The reaction O-[C5H15N2Si]* + Ru(EtCp)2 → O-Ru(EtCp)* + [C5H15N2Si]EtCp (Ru(EtCp)2 = bis(ethylcyclopentadienyl)ruthenium) at a full inhibitor layer of tris(dimethylamino)(methyl)silane (bound by SiMe(NMe2)3 + H* → SiC5H15N2* + C2H7N; 1.4 per nm²), less one molecule per cell, on non-crystalline SiO₂ with 4.1 surface OH groups per square nanometer (1.45 nm² cell) was studied in optB88-vdW//r²SCAN+rVV10 (remark: not checked against measurements; from a constrained structure, not a true saddle; one patch of a glass that a learned potential made; the slab has a lower form), where its ETS − E(separated reactants) equals 3.72 eV and its activation energy from the adsorbed state equals 5.17 eV. Within ωB97M-V//r²SCAN+rVV10 with a CCSD(T) cluster correction, the reaction OH* + BuSH → SBu* + H2O (BuSH = butanethiol) on β-Si₃N₄(0001) with 6.0 × 10¹⁴ cm⁻² OH and 6.0 × 10¹⁴ cm⁻² NH (1.50 nm² cell) (remark: r2SCAN+rVV10 missed its lab check on barriers; the slab has a lower form) is found to have an ETS − E(separated reactants) of 2.07 eV. The reaction Ru(EtCp)2 → C14H17Ru* + H* (by C-H scission; Ru(EtCp)2 = bis(ethylcyclopentadienyl)ruthenium) at a full inhibitor layer of diethyl disulfide (bound by Et2S2 → 2 C2H5S*; 2.5 per nm²), less one molecule per cell, on clean Ru(0001) (1.57 nm² cell) was studied in r²SCAN+rVV10 (remark: not checked against measurements), where its ETS − E(separated reactants) equals -0.72 eV, its activation energy from the adsorbed state equals 0.59 eV, its ETS(inhibited) − ETS(uninhibited), each at its best site equals 1.57 eV and its ΔE_rxn (separated reactants → adsorbed products) equals -1.66 eV. Within optB88-vdW//r²SCAN+rVV10, the reaction Hf(MeCp)2Me(OMe) → Hf(MeCp)2(OMe)* + Me* (Hf(MeCp)2Me(OMe) = methoxo(methyl)bis(methylcyclopentadienyl)hafnium) at a full inhibitor layer of pyridine (bound by pyridine → C5H4N* + ½ H2; 4.7 per nm²) on bare W(110) (1.48 nm² cell) (remark: not checked against measurements; from a constrained structure, not a true saddle) is found to have an ETS − E(separated reactants) of 4.03 eV, an activation energy from the adsorbed state of 4.91 eV and an ETS(inhibited) − ETS(uninhibited), each at its best site of 6.44 eV. The reaction O-H* + Hf(NMe2)4 → O-Hf(NMe2)3* + HNMe2 (Hf(NMe2)4 = tetrakis(dimethylamido)hafnium) at a full inhibitor layer of acetic acid (bound by AcOH + OH* → C2H3O2* + H2O; 5.4 per nm²) on non-crystalline Al₂O₃ with 7.2 surface OH groups per square nanometer (1.11 nm² cell) was studied in HSE06-D3(BJ)//r²SCAN+rVV10 (remark: not checked against measurements; one patch of a glass that a learned potential made; the reference layer relaxed to a lower form; the slab has a lower form), where its ETS − E(separated reactants) equals 1.31 eV and its activation energy from the adsorbed state equals 2.22 eV.